[B2GP-PLYP-D3(BJ)//ωB97X-D3(BJ)] gas-phase ion-pair formation e⁻ + ScH(NEtMe)2 → ScH(NEtMe)⁻ (rearranged) + NEtMe⁺ (rearranged) + e⁻ (remark: not checked against measurements): thermochemical threshold energy at 0 K = 8.49 eV
[DFT-r2SCAN] cubic hafnium(III) nitride (space group Fm-3m), vacancy-assisted iridium migration, substituting for N, as a complex with a vacant N site: Bader charge of Ir (at the transition state) = -2.25 e, magnetic moment of Ir (at the transition state) = 0 μB, relaxation volume (at the transition state) = 25.0 Å³, shortest Ir-Hf distance (at the transition state) = 2.43 Å
[HSE06 on r2SCAN geometries] amorphous mixed oxide of indium, gallium and zinc in the atomic proportions 3:2:1, O atom (bonded to 2 In, 1 Ga and 1 Zn at 1.85 to 2.26 Å), non-defective cell, melt-quench realization 4 (remark: such values missed their lab check; a learned potential made the glass): quadrupole coupling C_Q of ¹⁷O = -2.90 MHz
[r2SCAN+rVV10] polar α-In2Se3-type monolayer In2Te3 covered with a monolayer of PtSe2, √3×√3 polar layer rotated 30° and strained to the 2×2 PtSe2 lattice, octahedrally coordinated side toward the overlayer, polarization away from it (remark: not checked against measurements): interlayer binding energy = 14.25 meV/Å², interlayer spacing between the facing atomic planes = 3.500 Å, electrostatic potential step (vacuum above minus below) = -1.103 V, electron transfer from the polar layer to PtSe2 = 2.90 ×10¹² cm⁻²
[r2SCAN+rVV10] Pca2_1 Hf0.5Zr0.5O2(111) ferroelectric capacitor with Rh(111) electrodes under short-circuit boundary conditions, 6 cation planes thick, ordered alloy, fcc Rh strained to fit the film, abrupt single-domain model, polarization counted from cubic fluorite, with 1/2 O removed and 1/2 N added for each outermost cation at its top interface, polarized toward the top interface (remark: not checked against measurements): out-of-plane zero-field polarization of the structure in the film's middle (counted from cubic fluorite) = 29.4 μC/cm², electric displacement field in the film's middle = 28.5 μC/cm², out-of-plane strain in the film's middle (relative to the bulk at the same in-plane lattice) = 0.1 %, mean out-of-plane polar cation-anion offset in the bulk = 0.17 Å
[PBEsol (partly with r2SCAN force constants) + T-matrix] zinc-blende GaP (space group F-43m), O on P's site, charge +1 (remark: not checked against measurements; the defect's scattering is probably a little low; a charged defect's resonance can depend on the cell's size; rough, as an atom is too loosely held to be harmonic): lowest resonant phonon-scattering frequency (sharp or broad, from the scattering phase shifts) = 1.3 THz
[HSE06 ΔSCF on r2SCAN+rVV10 geometries] ZnO(0001) (wurtzite, hydroxylated, 5.6 bridging OH/nm²), surface Zn atom (bonded to 3 O, and to N of the adsorbate; 1.2 Å below the adsorbate-free surface's top heavy atom) beside intact adsorbed SiMe3(NMe2), surface concentration Γ = 0.92 nm⁻² (remark: its lab check passed, but had no case like this; the slab has an unscreened polarization field; the slab's own field lowers the top's lines by roughly 0.2 eV against the substrate's; its calibration, in a metal, may not carry over; a bond of the surface opens): core-level Zn 2p3/2 binding energy (from the vacuum level of the adsorbate-free surface, calibrated to one measured line) = 1024.88 eV
[harmonic transition-state theory on rev-vdW-DF2] reaction Rh(Cp)* + O* → Rh* + cyclo[CH(O)CHCHCHCH]* on Rh(211) (remark: this method missed its lab check on barriers; an adsorbate's ring lies on the surface, and has nearly left its metal; the saddle is only one stage's, and another may be higher; a much lower path may exist; DFT didn't follow the whole path): log10 of the forward rate constant in s⁻¹ (200 °C, per site at unit coverages) = -11.0, log10 of the forward rate constant in s⁻¹ (300 °C, per site at unit coverages) = -6.8, log10 of the forward rate constant in s⁻¹ (400 °C, per site at unit coverages) = -3.8